Computed values

When Nb2B (Cmcm, No. 63) is calculated with DFT-r2SCAN, the total magnetic moment per atom is 0.00 μ_B/atom.
When alpha-PtO2 (P-3m1, No. 164) is calculated with r²SCAN+rVV10, the total magnetic moment per atom is 0.00 μ_B/atom.
We ran r²SCAN+rVV10 on Sc7Ru6N2 (I4/mmm, No. 139) (remark: the magnetic order is undecided) and found that its total magnetic moment per atom is 0.00 μ_B/atom.
We ran r²SCAN+rVV10 on Cd2ZnTeO6 (R3, No. 146) and found that its total magnetic moment per atom is 0.00 μ_B/atom.
When NaLa3SnSe3 (Pm-3m, No. 221) is calculated with r²SCAN+rVV10, the total magnetic moment per atom is 0.00 μ_B/atom.
We ran r²SCAN+rVV10 on PbCl2-type ZrSb2 and found that its total magnetic moment per atom is 0.00 μ_B/atom.
We ran DFT-r2SCAN on D022 TaAl3 (I4/mmm) and found that its total magnetic moment per atom is 0.00 μ_B/atom.
We ran DFT-r2SCAN on Na8Ga26N25 (P3m1, No. 156) and found that its total magnetic moment per atom is 0.00 μ_B/atom.
When Li2BiSe2Br (P-3m1) is calculated with DFT-r2SCAN, the total magnetic moment per atom is 0.00 μ_B/atom.
When RbHS (P4/nmm, No. 129) is calculated with DFT-r2SCAN, the total magnetic moment per atom is 0.00 μ_B/atom.
We ran r²SCAN+rVV10 on CsTlSn2Te4 (I222, No. 23) and found that its total magnetic moment per atom is 0.00 μ_B/atom.
When KTaTe2 (P6_3/mmc, No. 194) is calculated with DFT-r2SCAN, the total magnetic moment per atom is 0.00 μ_B/atom.
When KH2ClF6 (P-1, No. 2) is calculated with DFT-HSE06, the total magnetic moment per atom is 0.00 μ_B/atom.
We ran r²SCAN+rVV10 on CaAl2Te4 (P4/nbm, No. 125) and found that its total magnetic moment per atom is 0.00 μ_B/atom.
When CuAlBr2Cl2 (C2, No. 5) is calculated with r²SCAN+D4, the total magnetic moment per atom is 0.00 μ_B/atom.
We ran DFT-r2SCAN on K2SiOTe2 (Cmc2_1, No. 36) and found that its total magnetic moment per atom is 0.00 μ_B/atom.
When Pt6ZnGa (Fm-3m, No. 225) is calculated with DFT-r2SCAN, the total magnetic moment per atom is 0.00 μ_B/atom.
We ran r²SCAN+rVV10 on NaBSe3 (Cc, No. 9) and found that its total magnetic moment per atom is 0.00 μ_B/atom.
We ran r²SCAN+rVV10 on Tl2PdCl6 (Fm-3m, No. 225) and found that its total magnetic moment per atom is 0.00 μ_B/atom.
When CsGeAs3O6 (R3m, No. 160) is calculated with DFT-r2SCAN, the total magnetic moment per atom is 0.00 μ_B/atom.
We ran DFT-PBE on LaIrI (P-3m1, No. 164) and found that its total magnetic moment per atom is 0.00 μ_B/atom.
When Ti2O3(CNO)2 (P-1, No. 2) is calculated with rev-vdW-DF2, the total magnetic moment per atom is 0.00 μ_B/atom.
We ran DFT-r2SCAN on HgSiSe3 (C222_1, No. 20) and found that its total magnetic moment per atom is 0.00 μ_B/atom.
We ran r²SCAN+rVV10 on Cs2SrSnBr6 (I4/m, No. 87) and found that its total magnetic moment per atom is 0.00 μ_B/atom.
We ran DFT-r2SCAN on Li2N (Fm-3m, No. 225) and found that its total magnetic moment per atom is 0.33 μ_B/atom.
We ran DFT-r2SCAN on PbDyBiS4 (Pnma, No. 62) (remark: 4f moments left out) and found that its total magnetic moment per atom is 0.00 μ_B/atom.
We ran r²SCAN+rVV10 on CaInBrCl2 (Cmcm, No. 63) and found that its total magnetic moment per atom is 0.00 μ_B/atom.
When Pb5SiO4(PO4)2 (P2_1/m, No. 11) is calculated with r²SCAN+rVV10, the total magnetic moment per atom is 0.00 μ_B/atom.
We ran r²SCAN+rVV10 on BaSb2Te4 (P4/mmm) and found that its total magnetic moment per atom is 0.00 μ_B/atom.
When HfZrBCl2 (P3m1) is calculated with r²SCAN+rVV10, the total magnetic moment per atom is 0.00 μ_B/atom.
We ran r²SCAN+rVV10 on ZrTe (P4/nmm) and found that its total magnetic moment per atom is 0.00 μ_B/atom.
When PbThF6 (P-6m2) is calculated with r²SCAN+rVV10, the total magnetic moment per atom is 0.00 μ_B/atom.